According to r2SCAN, an O atom (neighbours Ga at 1.86 Å (which has 4 O), Ga at 1.91 Å (5 O), In at 2.14 Å (6 O); 3.73 Å from the defect) at an O vacancy (charge +2; the missing O was bonded to 1 In and 2 Ga; nearest metals Ga at 2.5 Å, In at 2.7 Å, In at 3.4 Å, Ga at 3.6 Å and Ga at 3.7 Å) in amorphous In-Ga oxide (In:Ga = 1:5) (remark: not checked against measurements; a learned potential made the glass; includes a lasting rearrangement of the glass; without the cell's charged background, about 0.2 eV higher per unit of positive charge; with the core hole its sign may differ) has a ΔE_B(O 1s, initial state) with respect to the pristine-film O average of -0.37 eV and a change in the atom's initial-state O 1s binding energy on introducing the defect of -0.60 eV. At the r2SCAN level, an O atom (neighbours Zn at 1.86 Å (which has 4 O), Ga at 1.88 Å (4 O), Ga at 2.00 Å (5 O); 3.58 Å from the defect) at an O vacancy with one H 2.3 Å away (charge -1; as H on metal; the missing O was bonded to 2 In and 1 Ga; the metals nearest to the vacant site are Ga at 1.4 Å, In at 1.8 Å, In at 2.2 Å, Ga at 3.3 Å and Zn at 3.5 Å) in a-InGaZnO₄ obtained at a quenching rate of 3 K ps⁻¹ (remark: not checked against measurements; a learned potential made the glass; metals trap two of the electrons, and in HSE06 such forms are almost never as stable as charge +1; without the cell's charged background, about 0.2 eV higher per unit of positive charge; with the core hole its sign may differ) shows a ΔE_B(O 1s, initial state) with respect to the pristine-film O average of -0.53 eV and a change in the atom's initial-state O 1s binding energy on introducing the defect of -1.09 eV. According to r2SCAN, an O atom (bonded to 2 In and 2 Zn; 3.80 Å from the defect) at an O vacancy holding one H (charge +1; as H on metal; the missing O was bonded to 4 Zn; nearest metals Zn at 1.9 Å, Zn at 2.0 Å, Zn at 2.1 Å, Zn at 3.1 Å and Zn at 3.1 Å) in non-crystalline In-Zn oxide of metal composition In:Zn = 1:5 (remark: not checked against measurements; a learned potential made the glass; without the cell's charged background, about 0.2 eV higher per unit of positive charge; with the core hole its sign may differ) has a ΔE_B(O 1s, initial state) with respect to the pristine-film O average of -0.15 eV and a change in the atom's initial-state O 1s binding energy on introducing the defect of -0.47 eV. According to r2SCAN, an O atom (bonded to 1 In and 3 Zn; 2.76 Å from the defect) at an O vacancy holding one H (charge +1; as H on metal; the missing O was bonded to 2 In and 2 Zn; nearest metals Zn at 1.9 Å, In at 2.1 Å, In at 2.2 Å, Zn at 2.7 Å and Zn at 3.4 Å) in non-crystalline In-Zn oxide of metal composition In:Zn = 1:2 (remark: not checked against measurements; a learned potential made the glass; includes a lasting rearrangement of the glass; without the cell's charged background, about 0.2 eV higher per unit of positive charge; with the core hole its sign may differ) has a ΔE_B(O 1s, initial state) with respect to the pristine-film O average of 0.27 eV and a change in the atom's initial-state O 1s binding energy on introducing the defect of -0.13 eV. At the r2SCAN level, an O atom (bonded to 1 Ga and 3 Zn; 2.90 Å from the defect) at interstitial H (charge -1; as H on metal; nearest metals Zn at 1.7 Å, Zn at 1.8 Å, Zn at 2.8 Å, Zn at 3.3 Å and Zn at 3.4 Å) in non-crystalline Ga-Zn oxide of metal composition Ga:Zn = 1:5 (remark: not checked against measurements; a learned potential made the glass; usually not the lowest form at this charge; without the cell's charged background, about 0.2 eV higher per unit of positive charge; with the core hole its sign may differ) shows a ΔE_B(O 1s, initial state) with respect to the pristine-film O average of 0.14 eV and a change in the atom's initial-state O 1s binding energy on introducing the defect of -0.21 eV. At the r2SCAN level, an O atom (bonded to 3 In and 1 Zn; 3.34 Å from the defect) at an O vacancy (charge +2; the missing O was bonded to 4 In; nearest metals In at 2.0 Å, In at 2.3 Å, In at 2.5 Å, In at 2.6 Å and In at 3.1 Å) in amorphous phase of In-Ga-Zn-O with 4:1:1 cation stoichiometry (remark: not checked against measurements; a learned potential made the glass; includes a lasting rearrangement of the glass; without the cell's charged background, about 0.2 eV higher per unit of positive charge; with the core hole its sign may differ) shows a ΔE_B(O 1s, initial state) with respect to the pristine-film O average of 0.29 eV and a change in the atom's initial-state O 1s binding energy on introducing the defect of 0.16 eV. At the r2SCAN level, an O atom (bonded to 2 In and 2 Zn; 3.27 Å from the defect) at an O vacancy holding two H (charge +2; as one H on metal and a hydroxyl; the missing O was bonded to 4 Zn; nearest metals Zn at 1.9 Å, Zn at 1.9 Å, Zn at 2.0 Å, Zn at 2.0 Å and Ga at 3.6 Å) in amorphous phase of In-Ga-Zn-O with 5:1:6 cation stoichiometry (remark: not checked against measurements; a learned potential made the glass; without the cell's charged background, about 0.2 eV higher per unit of positive charge; with the core hole its sign may differ) shows a ΔE_B(O 1s, initial state) with respect to the pristine-film O average of -0.12 eV and a change in the atom's initial-state O 1s binding energy on introducing the defect of 0.00 eV. At the r2SCAN level, an O atom (bonded to 1 In and 2 Ga; 3.58 Å from the defect) at interstitial H (charge +1; as a hydroxyl; nearest metals Ga at 2.4 Å, Ga at 2.5 Å, In at 2.6 Å, Ga at 2.9 Å and In at 3.3 Å) in amorphous In-Ga oxide (In:Ga = 1:2) (remark: not checked against measurements; a learned potential made the glass; includes a lasting rearrangement of the glass; without the cell's charged background, about 0.2 eV higher per unit of positive charge; with the core hole its sign may differ) shows a ΔE_B(O 1s, initial state) with respect to the pristine-film O average of 0.50 eV and a change in the atom's initial-state O 1s binding energy on introducing the defect of 0.22 eV. According to r2SCAN, an O atom (bonded to 3 In and 1 Ga; 3.97 Å from the defect) at an O vacancy holding two H (charge 0; as two H on metals; the missing O was bonded to 2 In and 1 Ga; nearest metals Ga at 1.9 Å, In at 2.0 Å, In at 2.1 Å, In at 3.4 Å and In at 3.8 Å) in non-crystalline In-Ga oxide of metal composition In:Ga = 2:1 (remark: not checked against measurements; a learned potential made the glass; the structure isn't a minimum in HSE06; includes a lasting rearrangement of the glass; with the core hole its sign may differ) has a ΔE_B(O 1s, initial state) with respect to the pristine-film O average of 0.31 eV and a change in the atom's initial-state O 1s binding energy on introducing the defect of 0.11 eV. According to r2SCAN, an O atom (bonded to 3 In; 3.36 Å from the defect) at an O vacancy with one H 2.3 Å away (charge -1; as H on metal; the missing O was bonded to 4 In; the metals nearest to the vacant site are Ga at 1.6 Å, In at 2.2 Å, In at 2.3 Å, In at 2.6 Å and In at 3.7 Å) in non-crystalline In-Ga oxide of metal composition In:Ga = 3:1 (remark: not checked against measurements; a learned potential made the glass; it may ionize in a larger cell; metals trap two of the electrons, and in HSE06 such forms are almost never as stable as charge +1; without the cell's charged background, about 0.2 eV higher per unit of positive charge; with the core hole its sign may differ) has a ΔE_B(O 1s, initial state) with respect to the pristine-film O average of 0.04 eV and a change in the atom's initial-state O 1s binding energy on introducing the defect of 0.15 eV. At the r2SCAN level, an O atom (bonded to 1 In, 1 Ga and 1 Zn; 2.74 Å from the defect) at interstitial H (charge -1; as H on metal; nearest metals Zn at 1.7 Å, Zn at 1.7 Å, Ga at 2.6 Å, Ga at 3.1 Å and In at 3.3 Å) in amorphous phase of In-Ga-Zn-O with 1:4:1 cation stoichiometry (remark: not checked against measurements; a learned potential made the glass; usually not the lowest form at this charge; without the cell's charged background, about 0.2 eV higher per unit of positive charge; with the core hole its sign may differ) shows a ΔE_B(O 1s, initial state) with respect to the pristine-film O average of -0.67 eV and a change in the atom's initial-state O 1s binding energy on introducing the defect of -0.22 eV. According to r2SCAN, an O atom (bonded to 2 Ga and 1 Zn; 3.84 Å from the defect) at interstitial H (charge +1; as a hydroxyl; nearest metals Ga at 2.4 Å, Zn at 2.5 Å, Ga at 2.8 Å, Zn at 2.9 Å and Ga at 3.1 Å) in amorphous phase of In-Ga-Zn-O with 3:2:1 cation stoichiometry (remark: not checked against measurements; a learned potential made the glass; without the cell's charged background, about 0.2 eV higher per unit of positive charge; with the core hole its sign may differ) has a ΔE_B(O 1s, initial state) with respect to the pristine-film O average of 0.39 eV and a change in the atom's initial-state O 1s binding energy on introducing the defect of 0.10 eV.